First-principles data

rearrangement of the cyclic adsorbate CCCH2CCHCHCHCH to adsorbed CH2CCHCHCHCHCC on the silicon-terminated (011) facet of PtSi in the b < a < c setting
functional: r2SCAN+rVV10//rev-vdW-DF2
remark: the same calculation in rev-vdW-DF2 missed its lab check
Ea from the adsorbed reactant: 0.56 eV

hydrogen interstitial (H_i) in low-density amorphous InGaZnO4, density 5.24 g/cc, structure 7, 168 atoms per cell
functional: HISS + transition-state theory with r2SCAN prefactors
remark: a learned potential made the glass; the activation energy is too high, to judge by measurements
activation energy of diffusion for the defect in the +1 charge state, 100–400 °C: 1.50 eV
log₁₀(D₀ / cm² s⁻¹) for charge state +1, 100–400 °C: -0.3

bare GaN(10-10) surface, surface Ga atom (bonded to 3 N, and to Cl of the adsorbate; 0.1 Å below the adsorbate-free surface's top heavy atom; one of 2 alike) beside the adsorbed product of the step MoO2Cl2 → MoO2Cl* + Cl*, coverage = 1.01/nm2
functional: PBEsol ΔSCF on r2SCAN+rVV10 geometries
remark: its lab check passed, but had no case like this; the product may have lower forms
Ga 2p3/2 chemical shift referenced to the substrate's own Ga 2p3/2 line: 0.27 eV

wurtzite GaN with 16.7% B on the cation sublattice, zero stress, single Ga40B8N48 SQS, lowest-energy unconstrained switching path found, 48 f.u. reversed
functional: r2SCAN+rVV10
volume per cation site (TS): 21.12 Å³
c/a ratio at the saddle point: 1.672
theoretical energy band gap (at the transition state): 2.5 eV

the aqueous cleavage of the Ge-Si bond of Ge(OSiH3)3-SiH3 (a cluster model of SiGe under its native oxide) by HF, 3 further explicit waters, etchant at 1 mol/L, an alternative to the lowest path found, associative path
functional: ωB97M-V/SMD//B3LYP-D4
remark: this method missed its lab check; ωB97M-V's barriers for Ge and SiGe are far above those from measured etch rates
ΔG‡(25 °C, largest rise from reactants or any earlier minimum): 200.9 kJ mol⁻¹

aluminum (Al) (Fm-3m, cubic), nitrogen interstitial at an edge dislocation with Burgers vector b = 1/2⟨110⟩, 1/2⟨110⟩(111) slip system, dislocation line along ⟨112⟩, one defect every 9.8 Å along the dislocation
functional: r2SCAN on PBEsol geometries
remark: this method missed its lab check
defect–dislocation binding energy, positive for attraction: 0.47 eV

bare W(110), reaction HfCp(NMe2)3 → C11H22HfN3* + H* (by C-H scission; HfCp(NMe2)3 = (cyclopentadienyl)tris(dimethylamido)hafnium) at a full inhibitor layer of ethanethiol (bound by EtSH → C2H5S* + ½ H2; 6.1 per nm²), 1.48 nm² cell
functional: optB88-vdW//r2SCAN+rVV10
remark: not checked against measurements; an unconfirmed saddle
ETS relative to the separated reactants: 2.37 eV
energy barrier with respect to the adsorbed state: 2.95 eV
ΔE‡ shift of the TS level by the inhibitor (inhibited − uninhibited, best site on each): 4.89 eV

alumina (Al2O3) (R-3c, rhombohedral), corundum prototype, 1D strain along the normal to (11-20), transverse lattice vectors frozen
functional: HSE06 on r2SCAN geometries
remark: not checked against measurements; in r2SCAN an instability sets in before the peak
σ_ideal (uniaxial strain, est. at r2SCAN ε_peak): 41.8 GPa

WSi2 (I4/mmm), dissolved Au, rich limits set by the pure elements or spontaneous vacancies, ignoring other compounds
functional: RPBE on r2SCAN geometries
remark: the same calculation in r2SCAN missed its lab check; may not be converged with the cell's size; this route is in doubt
activation energy for W-vacancy-mediated diffusion at equilibrium under W-rich conditions, referenced to the most stable site: 10.56 eV
Q (V_Si mechanism, equilibrium, W-rich, from the most stable site): 2.13 eV
Q (V_W mechanism, equilibrium, Si-rich, from the most stable site): 8.28 eV
activation energy for Si-vacancy-mediated diffusion at equilibrium under Si-rich conditions, referenced to the most stable site: 2.58 eV

ruthenium (Ru) (P63/mmc, hexagonal), unsupported (0001) film with a thickness of 0.64 nm, made, 3-atomic-layer slab, ordered F adsorption on the top side at a coverage of 7.9 × 10¹⁴ atoms/cm²
functional: DFT (r2SCAN)
remark: not checked against measurements
fluorine adsorption energy ΔE_ads per adatom (referenced to ½ F2, negative if favorable, without zero-point correction): -3.12 eV

gaseous CF4, name: carbon tetrafluoride
functional: ωB97M-V//ωB97X-D3(BJ)
fluorine 2p content of the orbital vacated by vertical electron removal: 100 %
√⟨r²⟩ of the orbital emptied upon vertical ionization: 1.5 Å

monoclinic gallium oxide, technetium incorporated on the gallium sublattice, Ga site, CN = 4 (O), d_avg = 1.84 Å, M = 1 μB (q = +3), 2 μB (q = +2), metastable at q = +2
functional: DD-r2SCAN
mass-weighted displacement ΔQ between charge states +3 and +2: 2.15 amu^½ Å
maximum displacement of any atom between the q = +3 and q = +2 geometries: 0.09 Å

the reaction COH* → OH* + C* on Al-terminated γ-TiAl(110)
functional: RPBE//rev-vdW-DF2
Ea from the adsorbed reactant: 0.06 eV

YF3(010), reaction Y(NMe2)2* + F* → Y vacancy + YF(NMe2)2(g) at a top Y atom (originally bonded to 8 F), 1.66 nm² cell
functional: RPBE//r2SCAN+rVV10
remark: not checked against measurements; a state may be metastable
energy change on desorption of the etch product: 2.14 eV

CpH* on HfN(100) (Hf/N termination)
functional: detailed balance with unit sticking on r2SCAN+rVV10//rev-vdW-DF2
remark: the same calculation in rev-vdW-DF2 missed its lab check on binding energies; the program warned about an electronic state
desorption rate constant at 200 °C, log10(k/s⁻¹): -6.1
desorption rate constant at 300 °C, log10(k/s⁻¹): -1.9
desorption rate constant at 400 °C, log10(k/s⁻¹): 1.0

CH3CC(a) → CH2CC(a) + H(a) on the Mo(111) facet
functional: rev-vdW-DF2
remark: not checked against measurements
reaction energy with each species adsorbed separately: -0.35 eV